Computed values

formula; symmetry; case; functional; remark; result
aluminium nitride; -; C(N)-Li(Al) pair, spin-1/2 center with charge 0, near-Cs symmetry; r2SCAN on HSE06 geometries; this charge is never the stable one; "total aluminum spin population 0.14 electrons; total carbon spin population 0.58 electrons; total lithium spin population 0.00 electrons; total nitrogen spin population 0.27 electrons"
the aqueous cleavage of the Hf-O bond of Hf(OH)3-OHf(OH)3 (a cluster model of HfO2) by HF with H3O⁺; -; 3 further explicit waters, etchant at 1 mol/L, its parts already together, a path on which the metal first binds the new group; ωB97M-V/SMD//B3LYP-D4; "this method missed its lab check; the change with temperature is unreliable; the metal has fewer neighbors than in many solids, so may react far more easily than its film; the metal may hold too few waters; ωB97M-V's barriers on metals are below measured ones; forms with a further bridge, which can be much lower, were left out"; "effective activation Gibbs energy at 80 °C (maximum rise above the lowest preceding minimum, reactants included) 52.1 kJ mol⁻¹; decadic logarithm of the Eyring–Polanyi rate per bond in s⁻¹ at 80 °C with the pre-formed etchant complex at 1 mol dm⁻³ 5.2"
C; Fd-3m; O on C's site, charge -1, Cs but nearly C2v symmetry, atom: the defect's O, with 2 C as neighbours; r2SCAN meta-GGA; -; C–O–C valence angle 127 deg
magnesium monoxide; -; Pd(Mg) center, uncharged, 2 unpaired e⁻; r2SCAN meta-GGA; -; isotropic on-site force constant of Pd 17.3 eV/Å²
amorphous InGaZnO4; -; reaction Ga-O + CH3OH → Ga-OCH3 + H-O of one molecule with one Ga-O bond, at one 1.84 Å bond picked for a low transition state, with the attacked Ga bonded to 4 O, and the leaving O to 3 Ga at angles of 114° and 152° to the bond; PBE0-D3(BJ) on r2SCAN+rVV10 geometries; "not checked against measurements; a learned potential made the glass; the search is unsure in glasses with a metal"; energy of the pre-reaction complex relative to the gas-phase molecule and the bare glass 0.48 eV
elementary step HfH(NH2)F* → HfH(NH2)* + F* at the Hf/N-terminated (100) surface of HfN; -; -; optB88-vdW//rev-vdW-DF2; this method puts whole depositions too far uphill; ΔE_rxn (species adsorbed separately) 0.28 eV
Si2Cl6 adsorbed on bare wurtzite ZnO(10-10); -; coverage 0.75 per nm², intact; r2SCAN+rVV10; at best metastable, as a reacted form is lower in r2SCAN+rVV10; "shortest interfacial Cl-Zn bond, adsorbate Cl to substrate Zn 2.31 angstrom; shortest interfacial Si-O bond, adsorbate Si to substrate O 1.67 angstrom; maximum change in Si–Cl bond length upon adsorption 0.338 angstrom; largest Δr(Si–Si) upon adsorption 0.082 angstrom"
reaction MoHCp(CO)3* → MoH(CO)3* + (Cp)* on Mo(110) precovered with 1.7 (Cp) per nm²; -; 1.75 nm² of surface per periodic cell; rev-vdW-DF2; "this method missed its lab check on clean surfaces' barriers; only an estimate, as no saddle converged"; apparent activation energy relative to the gas-phase reactant -2.76 eV
solid V(C16H22Si2) (C16H22Si2 has SMILES C[Si](C)(c1ccccc1)[Si](C)(C)c1ccccc1); -; molecular solid crystallizing in Pnma with 4 formula units in the primitive cell; rev-vdW-DF2; -; "density ρ 1.405 g/cm³; shortest lattice parameter 9.761 angstrom; intermediate lattice parameter 11.802 angstrom; largest lattice constant 13.195 angstrom"
beta-gallium sesquioxide; C2/m; Fe(Ga)-Mg(Ga) pair, charge +1, spin 3/2, on the Ga site with 6 O at a mean 2.00 Å and the Ga site with 6 O at a mean 2.00 Å, about C1 symmetry, nucleus: O with 1 Fe at 1.91 Å, 2 Ga at 1.91 to 2.07 Å and 1 Mg at 2.20 Å, 1.91 Å from the atom with the most spin; HSE06 hybrid DFT; the ground state is unsure; "¹⁷O HFC principal value A_ii (lowest in magnitude) 5.14 MHz; ¹⁷O A-tensor eigenvalue of intermediate magnitude -6.25 MHz; principal component of A(¹⁷O) with the largest absolute value -8.80 MHz; core correction A_1c to the ¹⁷O Fermi-contact hyperfine coupling -1.01 MHz"
amorphous In-Ga-Zn oxide (In:Ga:Zn = 2:3:1); -; "O atom (bonded to 1 In and 2 Ga; to 2 In and 2 Ga without the defect; 2.82 Å from the defect) at an O vacancy holding two H (charge +2; as one H on metal and a hydroxyl; the missing O was bonded to 1 In and 2 Ga; nearest metals Ga at 1.8 Å, In at 2.2 Å, Ga at 2.5 Å, Ga at 3.4 Å and Ga at 3.8 Å)"; r2SCAN meta-GGA; "not checked against measurements; a learned potential made the glass; without the cell's charged background, about 0.2 eV higher per unit of positive charge; with the core hole its sign may differ"; "O 1s binding energy shift without final-state effects, relative to the O average in the defect-free film -0.28 eV; O 1s BE shift (initial state only, same atom, defective minus pristine) -0.14 eV"
the aqueous conversion of [Fe(C2H5O7P2)(H2O)4]⁻ (octahedral, quintet, ligand bound by 2 phosphoryl O, protonated at alcohol O and phosphoryl O) to [Fe(C2H5O7P2)(H2O)5]⁻ (octahedral, quintet, ligand bound by 1 phosphoryl O, protonated at alcohol O and phosphoryl O); -; "balanced by liquid water; ligand, in any protonation state: 1-hydroxyethane-1,1-diphosphonate"; ωB97M-V/SMD//B3LYP-D4 with 12 explicit outer waters and a learned potential's vibrations; "not checked against measurements; unsure by about 10 kJ/mol"; ΔG⦵ at 25 °C 8.0 kJ mol⁻¹
a-InGaZnO (In:Ga:Zn = 3:2:1); -; "O atom (bonded to 1 In, 1 Ga and 2 Zn; to 1 Ga and 2 Zn without the defect; 3.30 Å from the defect) at interstitial H (charge -1; as a hydroxyl; nearest metals Ga at 2.4 Å, Ga at 2.5 Å, Zn at 2.5 Å, In at 2.7 Å and In at 2.7 Å)"; LAK on r2SCAN geometries; "such values missed their lab check; a learned potential made the glass; it may ionize in a larger cell; metals trap two of the electrons, and in HSE06 such forms are almost never as stable as charge +1"; ¹⁷O quadrupolar coupling constant C_Q 2.55 MHz
amorphous oxide of Ga and Zn in the atomic ratio 1:2; -; "O atom (bonded to 1 Ga and 2 Zn; to 2 Ga and 2 Zn without the defect; 3.14 Å from the defect) at interstitial H (charge -1; as a hydroxyl; nearest metals Zn at 2.4 Å, Zn at 2.5 Å, Zn at 2.6 Å, Zn at 2.6 Å and Ga at 3.2 Å)"; r2SCAN meta-GGA; "not checked against measurements; a learned potential made the glass; metals trap two of the electrons, and in HSE06 such forms are almost never as stable as charge +1; includes a lasting rearrangement of the glass; without the cell's charged background, about 0.2 eV higher per unit of positive charge; with the core hole its sign may differ"; "O 1s binding energy shift without final-state effects, relative to the O average in the defect-free film -0.34 eV; O 1s BE shift (initial state only, same atom, defective minus pristine) -0.29 eV"
the reaction 9 ZrSi2(s) + Zr(N(CH3)2)3Cp(g) → 7 ZrSi(s) + 11 SiC(s) + 3 ZrN(s) + 23/2 H2(g); -; -; RPBE//rev-vdW-DF2; this method missed its lab check, putting depositions too far uphill; "electronic energy of reaction -3.82 eV; free energy of reaction, ΔG_r, at 200 °C and a partial pressure of 1 bar for each gas -11.11 eV; free energy of reaction, ΔG_r, at 300 °C and a partial pressure of 1 bar for each gas -12.10 eV; free energy of reaction, ΔG_r, at 400 °C and a partial pressure of 1 bar for each gas -13.12 eV"
tetragonal Os2Al3; I4/mmm; unsupported Ø 0.47 nm nanowire with [100] axial orientation, made, 4-atom Al2Os2 repeat unit; r2SCAN meta-GGA; "the relaxation wasn't fully converged; magnetic here, unlike the bulk, perhaps spuriously"; "mean relative bond-length change Δd/d_0 on relaxing the ideal bulk-truncated structure -3.1 %; maximum wire width measured from nucleus to nucleus 3.0 angstrom"
ZrO2(001) (monoclinic, hydroxylated, bridging OH at 7.5 nm⁻²); -; "surface Zr atom (bonded to 6 O, and to N of the adsorbate; 1.0 Å below the adsorbate-free surface's top heavy atom) beside the adsorbed product of the step O-H* + Zr(NEtMe)4 → O-Zr(NEtMe)3* + HNEtMe, surface coverage 0.93 nm⁻²"; r2SCAN ΔSCF on r2SCAN+rVV10 geometries; "its lab check passed, but had no case like this; the product may have lower forms; less sure for a transition metal in a compound"; "Zr 3d5/2 BE shift from the substrate signal -0.07 eV; Zr 3d5/2 initial-state shift vs. the substrate line -0.05 eV; final-state relaxation term in BE(Zr 3d5/2) − BE(substrate Zr 3d5/2) -0.02 eV"
amorphous oxide of In and Zn in the atomic ratio 1:1; -; O atom (neighbours Zn at 1.99 Å (which has 4 O), Zn at 1.99 Å (4 O), In at 2.16 Å (5 O), In at 2.17 Å (6 O)), no defects, quench #6, broadening = 1 eV, energy calibrated to expt. ZnO peak; r2SCAN with a full core hole; "not checked against measurements; a learned potential made the glass"; "O K-edge XANES peak height (absolute cross section, peak 1 of 2) 0.98 Mb; σ_abs at O K-edge peak 2 of 2 0.82 Mb"
Cl-covered Ge(110); -; neutral Sn atom on Ge's site, 1.36 nm² cell; RPBE//r2SCAN+rVV10; "r2SCAN+rVV10 missed its lab check; includes the strain of a crowded layer"; "ΔE_seg from layer 6 to the surface layer, negative when the atom prefers the surface layer -0.18 eV; ΔE_seg from layer 6 to layer 2, negative when the atom prefers layer 2 -0.09 eV; segregation energy, 6th atomic layer → 3rd atomic layer (negative = favourable) -0.06 eV; E(layer 4) − E(layer 6) -0.03 eV"
anatase (titanium(IV) oxide); -; Ni(Ti) center, charge +1, spin 1/2, about Cs symmetry, nucleus: Ti with 6 O at 1.81 to 2.17 Å, 2.17 Å from the atom with the most spin; DD-PBE0 on HSE06 geometries; a lower, rearranged state exists; spin density integrated over the atom's Voronoi cell -0.015 electrons
a Si vacancy near the interface of HfO2/SiO2 on Si0.75Ge0.25(001) strained to Si; -; 1.6 Å into the Si0.75Ge0.25 from interface 4, the lower (001) face of Si0.75Ge0.25 against SiO2, at a site bonded to 4 Si; HISS; "one site in one model; includes a wider rearrangement of the stack; not converged with the cell's size; the same calculation in HSE06 missed its lab check"; defect transition level (0/-1) above E_V of Si0.75Ge0.25 0.63 eV
pristine α-Al2O3(1-102); -; "etch step *Al + *OH + HF(g) → *Al-F + H2O(g) (HF turning OH into H2O; once the site has reacted with 1 HF), computational cell spanning 1.22 nm² in the surface plane"; HSE06-D3(BJ)//r2SCAN+rVV10; not checked against measurements; "adsorption energy ΔE_ads of the unreacted species (more negative = more strongly bound) -1.39 eV; reaction energy from separated reactants to separated products 1.89 eV; adsorbed product complex energy with respect to the isolated reactants -0.53 eV"
m-hafnium(IV) oxide; -; Fe(i) center, N↑ − N↓ equivalent to 3 μB at q = +3 and 4 μB at q = +2; DD-r2SCAN; -; "transition level ε(2+/3+) measured from the VBM 2.09 eV; transition level ε(2+/3+) measured down from the CBM 4.49 eV"
gallium mononitride; -; Al(Ga)-Va(Ga) pair, N↑ − N↓ equivalent to 3 μB at q = 0 and 2 μB at q = -1; HISS + one-dimensional multiphonon theory with HSE06 coupling; "the spin is unsure; from an extrapolated curve; other routes probably dominate; such values missed their lab check badly, and real capture can be far faster"; direct nonradiative multiphonon hole capture cross section at T = 300 K, initial charge state -1 1e-18 cm²
amorphous In-Ga oxide (In:Ga = 3:1); -; "In atom (neighbours O at 2.01, 2.04, 2.05, 2.23 and 2.43 Å; nearest metal Ga at 3.28 Å; 2.23 Å from the defect) at an O vacancy (charge +2; the missing O was bonded to 3 In and 1 Ga; nearest metals In at 1.9 Å, In at 2.2 Å, Ga at 2.4 Å, In at 2.6 Å and In at 3.3 Å)"; LAK on r2SCAN geometries; "such values missed their lab check, which had only other elements; a learned potential made the glass"; "nuclear quadrupole interaction constant C_Q(¹¹⁵In) 270 MHz; EFG tensor asymmetry 0.13"
a-TiSi2O6; -; one CO2 molecule, at one cell's bottleneck, in a ring of 2 Ti, 4 Si and 6 O atoms, centred 2.3 Å from the nearest atom of the undisturbed glass, closest contact C to O 2.51 Å, at the transition state; r2SCAN+rVV10; "a learned potential made the glass; bonds of the glass change; for the intact gas, which may also react with the glass"; "7th highest guest harmonic frequency in the frozen-host approximation 170 cm-1; 8th highest guest harmonic frequency in the frozen-host approximation 140 cm-1"
ScCp2Cl adsorbed on Al/Sc-terminated Al3Sc(111) precovered with 3.4 CH3CH(CH2)CH3 per nm²; -; 2.03 nm² of surface per periodic cell; optB88-vdW//rev-vdW-DF2; the same calculation in rev-vdW-DF2 missed its lab check on clean surfaces; adsorption energy, with more negative values meaning stronger binding -0.79 eV
cubic niobium(III) nitride; Fm-3m; relaxed [111] tensile loading at a fixed hydrostatic pressure of 4 GPa, with the pressurized crystal as the stress and strain reference; r2SCAN meta-GGA; in r2SCAN the structure is unstable, or nearly so, even before it's strained; "transverse strain ε_⊥ orthogonal to [1-10] and the load under an applied tensile strain of 30% -8.0 %; transverse strain ε_⊥ orthogonal to [1-10] and the load under an applied tensile strain of 32.5% -8.3 %; transverse strain ε_⊥ orthogonal to [1-10] and the load under an applied tensile strain of 35% -8.5 %; transverse strain ε_⊥ orthogonal to [1-10] and the load under an applied tensile strain of 37.5% -8.6 %; transverse strain ε_⊥ orthogonal to [1-10] and the load under an applied tensile strain of 40% -8.8 %; transverse strain ε_⊥ orthogonal to [1-10] and the load under an applied tensile strain of 42.5% -8.9 %"
a-InGaZnO (In:Ga:Zn = 1:3:6); -; "Ga atom (bonded to 4 O; 3.77 Å from the defect) at an O vacancy holding two H (charge 0; as two H on metals; the missing O was bonded to 4 Zn; nearest metals Zn at 1.8 Å, Zn at 2.1 Å, Zn at 2.4 Å, Zn at 2.8 Å and Ga at 3.4 Å)"; HSE06 on r2SCAN geometries; "such values missed their lab check; a learned potential made the glass"; ⁷¹Ga C_Q 16.6 MHz
an O vacancy holding one H in amorphous In-W oxide (In:W = 5:1); -; mean over sites; HISS; "a learned potential made the glass; not checked against measurements; single trapped electrons weren't searched, and may be lower in hybrids; some of its traps are shallow in r2SCAN, and may ionise in a larger cell"; "transition level ε(1−/1+) measured down from the CBM -0.14 eV; E_CBM − ε(+1/-1), with any energy-lowering hop made in each charge state -0.25 eV"
amorphous oxide of Ga and Zn in the atomic ratio 1:5; -; "Zn atom (bonded to 5 O; 3.40 Å from the defect) at interstitial H (charge -1; as a hydroxyl; nearest metals Zn at 2.5 Å, Zn at 2.6 Å, Zn at 2.7 Å, Zn at 2.8 Å and Zn at 2.9 Å)"; r2SCAN meta-GGA; "not checked against measurements; a learned potential made the glass; metals trap two of the electrons, and in HSE06 such forms are almost never as stable as charge +1; includes a lasting rearrangement of the glass; without the cell's charged background, about 0.2 eV higher per unit of positive charge; with the core hole its sign may differ"; "Zn 1s binding energy shift without final-state effects, relative to the Zn average in the defect-free film 0.12 eV; Zn 1s BE shift (initial state only, same atom, defective minus pristine) 0.07 eV"
Rh(CH2CHCH2)(CH2CHCH)(ads) on (Al,Rh)-terminated RhAl(110) with I preadsorbed at 3.0 nm⁻²; -; 1.01 nm² of surface per periodic cell; optB88-vdW//rev-vdW-DF2; the same calculation in rev-vdW-DF2 missed its lab check on clean surfaces; "formation energy with Rh(s), CH4(g) and H2(g) as reference states 5.27 eV; adsorption energy relative to that on the clean surface (positive = destabilized) 0.24 eV"